Calculations on SiO₂ with the CAN topology at 440 K and 8 bar (10% SF₆/N₂ feed, P_des = 0.02 bar) with VASP (rev-vdW-DF2) yield an adsorption working capacity of 0.698 mmol/g.
With VASP (PBE-D3), we obtain for zeolitic SiGeO₄ (IZA code STF) under 6 bar at 375 K (10% SF₆/N₂ feed, P_des = 0.02 bar) an adsorption working capacity of 0.266 mmol/g and a percentage released of 36.6 %.
Calculations on GaPO₄ with the CAN topology at 365 K and 2 bar (10% CF₄/N₂ feed, P_des = 0.02 bar) with VASP (rev-vdW-DF2) yield an adsorption working capacity of 0.184 mmol/g.